First-principles data

| formula | space group | system | theory | result |
|---|---|---|---|---|
| AuCs7C58 | P2/m | wavelength: 633, thickness: 10 | PBEsol, from the optical spectrum | Drude plasma energy ħω_p 2.54 eV |
| YSiB | I41md | - | r2SCAN | mass density 4.72 g/cm³; decomposition energy (negative if stable) 83 meV/atom; cohesive energy Ec 5.65 eV per atom; Fermi-level density of states 0.09 per eV per atom |